When Mg-substituted InP (F-43m, 3.12% Mg occupancy on the In site, 6.1×10²⁰ cm⁻³) (non-SOC calculation, ordered array of charge-neutral dopants, undoped r2SCAN+rVV10 cell parameters) is calculated with HSE06 on r2SCAN geometries (remark: not checked against measurements), the penetration of the Fermi level into the valence band of the impurity-free host with as many holes in a uniform negative background is 0.185 eV. We ran rev-vdW-DF2 on the reaction Si2H6* → 2 SiH3* on Mo(110) precovered with 7.1 F per nm² (1.12 nm² cell) (remark: this method missed its lab check on clean surfaces' barriers; the layer rearranges into a higher form than its reference, and a lower one may exist; an adsorbate has partly split; an adsorbed state may be short-lived; it may split as it lands; further bonds break past the saddle) and found that its activation energy (E<sub>a</sub>) relative to the adsorbed reactant state is 0.25 eV. When an O atom (bonded to 3 In; 3.55 Å from the defect) at interstitial H (charge +1; as a hydroxyl; nearest metals In at 2.7 Å, In at 2.7 Å, In at 2.8 Å, In at 3.1 Å and In at 3.3 Å) in am-In<sub>2</sub>O<sub>3</sub> is calculated with r2SCAN (remark: not checked against measurements; a learned potential made the glass; includes a lasting rearrangement of the glass; without the cell's charged background, about 0.2 eV higher per unit of positive charge; with the core hole its sign may differ), the O 1s XPS binding energy shift (initial-state approximation) referenced to the mean of all O sites in the defect-free film is -0.41 eV and the defect-induced initial-state shift in the O 1s binding energy of the same atom is -0.01 eV. When the reaction HfCp(NMe2)3 → C11H22HfN3* + H* (by C-H scission; HfCp(NMe2)3 = (cyclopentadienyl)tris(dimethylamido)hafnium) at a full inhibitor layer of butylamine (bound by BuNH2 → C4H10N* + ½ H2; 6.1 per nm²) on bare W(110) (1.48 nm² cell, gas at 10 Pa) is calculated with transition-state theory on r2SCAN+rVV10 (remark: not checked against measurements; from a constrained structure, not a true saddle; the final products' energy is unknown; the inhibitors move aside, over an unknown barrier; with estimated vibrations), the log10 of the site-normalized net reaction rate in s⁻¹ at 150 °C, with competing channels neglected is -90.6, the log10 of the site-normalized net reaction rate in s⁻¹ at 250 °C, with competing channels neglected is -74.7 and the log10 of the site-normalized net reaction rate in s⁻¹ at 350 °C, with competing channels neglected is -63.8.